r2SCAN+rVV10 predicts that monoclinic Pd(SO₄)₂ [#12] has a Pd phonon band center of 249 1/cm, a S phonon band center of 635 1/cm and an O phonon band center of 517 1/cm. r2SCAN+U gives rhombohedral AgNiF₆ [#148] an Ag phonon band center of 186 1/cm, a Ni phonon band center of 318 1/cm and a F phonon band center of 287 1/cm. r2SCAN gives tetragonal PbO₂ [#141] a Pb phonon band center of 131 1/cm and an O phonon band center of 375 1/cm. r2SCAN+rVV10 gives monoclinic ordered Mg₀.₅Cd₀.₅Se [#8] a Mg phonon band center of 250 1/cm, a Cd phonon band center of 100 1/cm and a Se phonon band center of 142 1/cm. r2SCAN+rVV10 gives tetragonal Zn₂SnTe₄ [#111] a Zn phonon band center of 135 1/cm, a Sn phonon band center of 130 1/cm and a Te phonon band center of 104 1/cm. r2SCAN+U gives monoclinic Ca₂CoF₆ [#14] a Ca phonon band center of 222 1/cm, a Co phonon band center of 227 1/cm and a F phonon band center of 272 1/cm. r2SCAN gives tetragonal Li₂CaSiO₄ [#121] a Li phonon band center of 449 1/cm, a Ca phonon band center of 209 1/cm, a Si phonon band center of 587 1/cm and an O phonon band center of 471 1/cm. r2SCAN predicts that monoclinic YVOSe₂ [#12] has an Y phonon band center of 147 1/cm, a V phonon band center of 215 1/cm, an O phonon band center of 398 1/cm and a Se phonon band center of 149 1/cm. r2SCAN gives SmScSi [I4/mmm] a Sm phonon band center of 98 1/cm, a Sc phonon band center of 176 1/cm and a Si phonon band center of 233 1/cm. r2SCAN+rVV10 predicts that orthorhombic Sr₃P₄ [#43] has a Sr phonon band center of 118 1/cm and a P phonon band center of 237 1/cm. r2SCAN predicts that hexagonal CaGa₂P₂ [#194] has a Ca phonon band center of 178 1/cm, a Ga phonon band center of 165 1/cm and a P phonon band center of 273 1/cm. r2SCAN predicts that rhombohedral NaErSe₂ [#166] has a Na phonon band center of 144 1/cm, an Er phonon band center of 102 1/cm and a Se phonon band center of 137 1/cm. r2SCAN gives orthorhombic Al₂O₃ [#33] an Al phonon band center of 440 1/cm and an O phonon band center of 532 1/cm. r2SCAN+rVV10 gives Ca2As [I4/mmm] a Ca phonon band center of 158 1/cm and an As phonon band center of 120 1/cm. r2SCAN+rVV10 predicts that Cs2CaEuBi2 [P-4m2] has a Cs phonon band center of 45 1/cm, a Ca phonon band center of 148 1/cm, a Eu phonon band center of 82 1/cm and a Bi phonon band center of 62 1/cm. r2SCAN+rVV10 predicts that rhombohedral CdIn₄Sb₄Se [#160] has a Cd phonon band center of 86 1/cm, an In phonon band center of 117 1/cm, a Sb phonon band center of 123 1/cm and a Se phonon band center of 130 1/cm. r2SCAN+rVV10 gives orthorhombic GePS [#52] a Ge phonon band center of 200 1/cm, a P phonon band center of 291 1/cm and a S phonon band center of 250 1/cm. r2SCAN+rVV10 predicts that rhombohedral FrGeCl₃ [#160] has a Fr phonon band center of 35 1/cm, a Ge phonon band center of 143 1/cm and a Cl phonon band center of 130 1/cm. r2SCAN+U predicts that orthorhombic YScCr₂O₈ [#22] has a centroid of the phonon DOS of 376 1/cm, a Debye temperature θD from the average phonon frequency of 721 K, a max. phononic bandgap width of 286 1/cm, a phonon zero-point energy EZP of 69.9 meV per atom and a specific heat at constant volume at 298 K of 0.615 J/(g K). r2SCAN+U gives monoclinic NaVO₂ [#12] a Na phonon band center of 238 1/cm, a V phonon band center of 284 1/cm and an O phonon band center of 429 1/cm. r2SCAN predicts that B₂O₃-I has a B phonon band center of 906 1/cm and an O phonon band center of 587 1/cm. r2SCAN gives monoclinic BiWO₄F [#12] a Bi phonon band center of 102 1/cm, a W phonon band center of 198 1/cm, an O phonon band center of 422 1/cm and a F phonon band center of 240 1/cm. r2SCAN gives tetragonal Y₃Si₆N₁₁ [#100] an Y phonon band center of 167 1/cm, a Si phonon band center of 546 1/cm and a N phonon band center of 612 1/cm. r2SCAN predicts that monoclinic ZrV₂Se₄ [#8] has a Zr phonon band center of 163 1/cm, a V phonon band center of 189 1/cm and a Se phonon band center of 158 1/cm. r2SCAN predicts that Bi12SiO20 [I23] has a Bi phonon band center of 105 1/cm, a Si phonon band center of 545 1/cm and an O phonon band center of 378 1/cm. r2SCAN+rVV10 gives orthorhombic Re₂O₅(SO₄)₂ [#32] a Re phonon band center of 197 1/cm, a S phonon band center of 675 1/cm and an O phonon band center of 516 1/cm. r2SCAN gives triclinic LaCuW₂O₈ [#2] a La phonon band center of 127 1/cm, a Cu phonon band center of 138 1/cm, a W phonon band center of 194 1/cm and an O phonon band center of 452 1/cm. r2SCAN gives monoclinic Ba₂CuPO [#11] a Ba phonon band center of 90 1/cm, a Cu phonon band center of 139 1/cm, a P phonon band center of 218 1/cm and an O phonon band center of 255 1/cm. r2SCAN gives hexagonal Li₂O₂ [#189] a Li phonon band center of 406 1/cm and an O phonon band center of 393 1/cm. r2SCAN gives monoclinic PtSiSb [#14] a Pt phonon band center of 131 1/cm, a Si phonon band center of 321 1/cm and a Sb phonon band center of 148 1/cm. r2SCAN predicts that rhombohedral BaSi(BO₃)₂ [#148] has a Ba phonon band center of 100 1/cm, a Si phonon band center of 487 1/cm, a B phonon band center of 916 1/cm and an O phonon band center of 540 1/cm. r2SCAN gives orthorhombic BaNdGaO₄ [#19] a Ba phonon band center of 104 1/cm, a Nd phonon band center of 141 1/cm, a Ga phonon band center of 257 1/cm and an O phonon band center of 381 1/cm.